{"compound": "(110)-oriented intermetallic Ti4IrAu surface", "space_group": "P4/mmm", "system": "thickness t = 8.6 Å", "method": "HSE", "workfunction [eV]": 4.1}